A C atom (in C6H6N; bonded to H and 2 C, and to 2 W of the surface) of the adsorbed product of the step aniline → NHPh* + H* (aniline dissociates at a bond to H) on pristine tungsten (110) substrate (coverage 0.88 per nm²) was studied in RPBE ΔSCF on r2SCAN+rVV10 geometries (remark: not checked against measurements; the product may have lower forms), where its core-level C 1s binding-energy shift (relative to C bonded to H and 2 C in gaseous aniline, 1.39 and 1.40 Å from its heavy neighbours, after adding the adsorbate-free surface's work function) equals -0.61 eV.
A C atom (in C4H8O; bonded to 3 H and C) of reacted butanal (inserted into a surface Si-N bond) on a-Si$_3$N$_4$ surface at coverages of 4.3 nm⁻² for NH$_2$ and 4.3 nm⁻² for NH (coverage 0.86 per nm²) was studied in r2SCAN ΔSCF on r2SCAN+rVV10 geometries (remark: not checked against measurements; one small patch, and a learned potential made the glass; the surface is metastable, as it has a lower form; other products may be lower), where its core-level C 1s binding-energy shift (relative to C bonded to 3 H and C in gaseous butanal) equals -1.23 eV, its initial-state part of the C 1s shift (relative to C bonded to 3 H and C in gaseous butanal) equals -0.45 eV and its final-state (screening) part of the C 1s shift (relative to C bonded to 3 H and C in gaseous butanal) equals -0.78 eV.
Within PBEsol ΔSCF on r2SCAN+rVV10 geometries, a C atom (in a molecule with no bond to the surface; bonded to 3 H and O) of intact adsorbed Hf(MeCp)2Me(OMe) on a-SiO$_2$ with OH coverage of 4.1 nm⁻² (coverage 0.69 per nm²) (remark: not checked against measurements; one small patch, and a learned potential made the glass; the surface is metastable, as it has a lower form) is found to have a core-level C 1s binding-energy shift (relative to C bonded to 3 H and O in gaseous Hf(MeCp)2Me(OMe)) of 0.08 eV.
A C atom (in CH4, which has no bond to the surface; bonded to 4 H) of reacted AlMe2(OiPr) (split into C4H10AlO (on Ru) and CH4 (with H from the slab, with no bond to the surface)) on Ru(0001) slab with H adatoms in threefold fcc sites at full monolayer coverage (coverage 0.99 per nm²) was studied in RPBE ΔSCF on r2SCAN+rVV10 geometries (remark: not checked against measurements; other products may be lower; the hole is probably overscreened in this small cell), where its core-level C 1s binding-energy shift (relative to C bonded to 3 H and Al in gaseous AlMe2(OiPr), after adding the adsorbate-free surface's work function) equals -0.02 eV.